r2SCAN+rVV10 predicts that BiGaInCa (Pmmm, orthorhombic) has a bulk modulus of 44 GPa.
r2SCAN+U gives Ti$_4$Fe$_2$Ba$_2$O$_{13}$ (C2/m, monoclinic) a bulk modulus of 142 GPa.
r2SCAN+rVV10 gives Sr2AuP (Fm-3m) a bulk modulus of 52 GPa.
r²SCAN predicts that CuCoY$_2$C (P4/mmm, tetragonal) has a bulk modulus of 105 GPa.
r²SCAN gives ZrHf$_5$N$_5$ (C2/m, monoclinic) a bulk modulus of 247 GPa.
r²SCAN gives Cs$_2$SrSe$_2$O$_6$ (R-3m, rhombohedral) a bulk modulus of 35 GPa.
r²SCAN gives ZnIr$_4$B$_3$ (Pmmm, orthorhombic) a bulk modulus of 273 GPa.
r²SCAN predicts that K$_2$B$_{12}$F$_{12}$ (C2/c, monoclinic) has a bulk modulus of 16 GPa.
r²SCAN predicts that Ag$_2$Y$_3$La (P4/mmm, tetragonal) has a bulk modulus of 48 GPa.
r²SCAN gives CoNbAs (Pnma, orthorhombic) a bulk modulus of 213 GPa.
r²SCAN gives Ni$_7$MgB$_3$ (I4$_1$/amd, tetragonal) a bulk modulus of 220 GPa.
r²SCAN gives Mg$_{23}$La$_6$As (Fm-3m, cubic) a bulk modulus of 41 GPa.
r²SCAN predicts that Sc$_4$CS$_3$ (I4/mmm, tetragonal) has a bulk modulus of 111 GPa.
r2SCAN+rVV10 gives NiAs-type ScTe (P63/mmc) a bulk modulus of 70 GPa.
r2SCAN+rVV10 gives SrAs$_2$S$_4$ (P1, triclinic) a bulk modulus of 25 GPa.
r²SCAN predicts that AuCo$_2$FeN (P4/mmm, tetragonal) has a bulk modulus of 206 GPa.
r²SCAN predicts that Au$_2$Mg$_5$Ca (Immm, orthorhombic) has a bulk modulus of 50 GPa.
r²SCAN gives PtSi (Cmcm, orthorhombic) a bulk modulus of 138 GPa.
r²SCAN gives Ca2IrZn6 (P-3m1) a bulk modulus of 76 GPa.
r²SCAN gives RhCo$_2$Mo (Cmcm, orthorhombic) a bulk modulus of 245 GPa.
r²SCAN gives Rh$_4$Ni (I4/m, tetragonal) a bulk modulus of 259 GPa.
r²SCAN gives AlCoCe (C2/m, monoclinic) a bulk modulus of 88 GPa.
r²SCAN predicts that PtPd$_4$Zr$_2$ (C2/m, monoclinic) has a bulk modulus of 180 GPa.
r²SCAN gives Rh$_2$Sm$_3$ (R-3, rhombohedral) a bulk modulus of 71 GPa.
r²SCAN gives Fe$_3$MgC (R-3m, rhombohedral) a bulk modulus of 139 GPa.
r²SCAN gives Al$_2$AuZr$_2$ (C2/m, monoclinic) a bulk modulus of 127 GPa.
r2SCAN+rVV10 gives C20H28MgNa2O26 (C2/m) a bulk modulus of 23 GPa.
r²SCAN predicts that CaLa2Ni3Pt6 (R-3m) has a bulk modulus of 153 GPa.
r²SCAN predicts that Ga$_2$Ag$_2$Mg$_3$ (Immm, orthorhombic) has a bulk modulus of 66 GPa.
r²SCAN predicts that Li$_3$AlMo$_2$O$_{14}$As$_2$ (P-1, triclinic) has a bulk modulus of 86 GPa.
r²SCAN predicts that CaAg2In2 (C2/m) has a bulk modulus of 53 GPa.
r²SCAN predicts that BiP5 (P21/m) has a bulk modulus of 47 GPa.